First-principles data

A Si vacancy (charge -2; 3.5 Å into the Si0.5Ge0.5 from the interface; nearest its centre are Si at 1.3 Å, Si at 2.1 Å and Ge at 2.1 Å) in a stack of commensurately grown Si0.5Ge0.5 on the (001) surface of silicon was studied in PBEsol on HSE06 geometries (remark: atoms' shifts narrowly missed their lab check; one small model of the interface), where its initial-state Ge 2p binding-energy shift caused by the defect (one atom 3.9 Å from the defect's centre, the lower in value of 2 sorts there) equals -0.55 eV, its initial-state Ge 2p binding-energy shift caused by the defect (one atom 3.9 Å from the defect's centre, the higher in value of 2 sorts there) equals -0.46 eV, its initial-state Si 2p binding-energy shift caused by the defect (one atom 3.9 Å from the defect's centre) equals -0.55 eV, its initial-state Si 2p binding-energy shift caused by the defect (one atom 4.0 Å from the defect's centre) equals -0.54 eV and its initial-state Ge 2p binding-energy shift caused by the defect (one atom 4.4 Å from the defect's centre) equals -0.35 eV. An O vacancy (charge 0; 1.5 Å into the amorphous GeO2 from the interface; nearest its centre are Ge at 1.4 Å, Ge at 1.5 Å and O at 2.4 Å) in a stack of GeO2 on Ge(001) was studied in PBEsol on HSE06 geometries (remark: atoms' shifts narrowly missed their lab check; one small model of the interface), where its initial-state Ge 2p binding-energy shift caused by the defect (one atom 3.0 Å from the defect's centre) equals 0.04 eV, its initial-state O 1s binding-energy shift caused by the defect (one atom 3.2 Å from the defect's centre, the lower in value of 2 sorts there) equals -0.02 eV, its initial-state O 1s binding-energy shift caused by the defect (one atom 3.2 Å from the defect's centre, the higher in value of 2 sorts there) equals 0.06 eV, its initial-state Ge 2p binding-energy shift caused by the defect (one atom 3.3 Å from the defect's centre) equals 0.06 eV, its initial-state Ge 2p binding-energy shift caused by the defect (one atom 3.4 Å from the defect's centre) equals -0.02 eV and its initial-state Ge 2p binding-energy shift caused by the defect (one atom 4.0 Å from the defect's centre) equals -0.02 eV.